r2SCAN on r2SCAN+rVV10 geometries run on HfO₂ (amorphous, 6.7 surface F per nm²), C atom (bonded to H and 2 C) of intact adsorbed acetylacetone (enol), at a coverage of 0.84/nm² (remark: one small patch, and a learned potential made the glass; the surface is metastable, as it has a lower form) finished: ground-state QTAIM charge of C = 0.10 e, Bader charge on core-ionised C, counting the hole's positive charge = -1.25 e, Bader electrons gained by the adsorbate upon core-hole creation (overestimates the charge transfer) = 0.11